Computed values

1. transition state for conversion of WCl3F2 and HF into WCl2F3 and HCl by homogeneous vapor-phase protonolysis, reaction path with spin multiplicity 2: ωB97X-D3(BJ) H-Cl distance (forming bond) 1.46 Å, H-Cl Mayer bond order (forming bond) 0.63
2. pre-reactive complex for the protonolysis reaction PtCl2(CO)2 + H2O2 → Pt(OOH)Cl(CO)2 + HCl in the gas phase, spin singlet: ωB97X-D3(BJ) H-Cl distance (bond that the reaction forms) 2.28 Å, H-Cl Mayer bond order (bond that the reaction forms) 0.09
3. transition state for conversion of WCl4I and HI into WCl3I2 and HCl by homogeneous vapor-phase protonolysis, reaction path with spin multiplicity 2: ωB97X-D3(BJ) H-Cl distance (forming bond) 1.66 Å, H-Cl Mayer bond order (forming bond) 0.34
4. gas-phase silyl-transfer TS leading from the reactants SnCl2 and SiHCl3 to the products Sn(SiCl3)Cl and HCl, on the singlet potential energy surface: ωB97X-D3(BJ) H-Cl distance (forming bond) 1.52 Å, H-Cl Mayer bond order (forming bond) 0.48
5. transition state for conversion of TaCl4F and HF into TaCl3F2 and HCl by homogeneous vapor-phase protonolysis, on the singlet potential energy surface: ωB97X-D3(BJ) H-Cl distance (forming bond) 1.52 Å, H-Cl Mayer bond order (forming bond) 0.55
6. the transition state of the gas-phase protolysis SnCl4 + CH3SH → Sn(CH3S)Cl3 + HCl, singlet path: ωB97X-D3(BJ) H-Cl distance (forming bond) 1.58 Å, H-Cl Mayer bond order (forming bond) 0.44
7. the gas-phase protolysis Ta(CH3)3ClF + HF → Ta(CH3)3F2 + HCl: ωB97X-D3(BJ) H-Cl distance (new bond in the second product) 1.28 Å, H-Cl Mayer bond order (new bond in the second product) 0.99
8. ZrCl4·CH3C(O)OH adduct preceding gas-phase protolysis to Zr(CH3C(O)O)Cl3 and HCl, spin singlet: ωB97X-D3(BJ) H-Cl distance (bond that the reaction forms) 2.11 Å, H-Cl Mayer bond order (bond that the reaction forms) 0.14